bare noncrystalline HfO2, reaction HfCp(NMe2)3 → Hf(C5H5)(NMe2)2* + NMe2* (HfCp(NMe2)3 = (cyclopentadienyl)tris(dimethylamido)hafnium), 1.19 nm² cell, gas at 10 Pa
functional: transition-state theory on rev-vdW-DF2//r2SCAN+rVV10
remark: this method missed its lab check on sticking probabilities; crowded by its periodic images; one patch of a glass that a learned potential made
lg(r_net / s⁻¹) per site, competing pathways excluded, T = 150 °C: 4.1
lg(r_net / s⁻¹) per site, competing pathways excluded, T = 250 °C: 4.1
lg(r_net / s⁻¹) per site, competing pathways excluded, T = 350 °C: 4.0
lg(r_net / s⁻¹) per site, competing pathways excluded, T = 450 °C: 4.0